Calculated properties

Compound, Symmetry, Case, Theory, Remark, Result
ordered MgBr₀.₅Cl₁.₅, Cm, -, PBE+D3(BJ), doubtful, hole mass (harmonic mean over directions) 1.110 m_e
PbSnSSe, R3m, -, PBEsol, -, lowest optical phonon at the zone centre (negative if imaginary) 42.34 cm⁻¹
YGaAlN₃, Cm, -, SevenNet-0 (machine-learned potential), -, bulk modulus 150 GPa
ordered Mg₂Si₀.₅Ge₀.₅, R3̄m, "(112̄0)-oriented surface, 9.0-Å-thick slab", LDA, doubtful: it includes the strain energy of another functional's geometry, surface energy 0.87 J/m2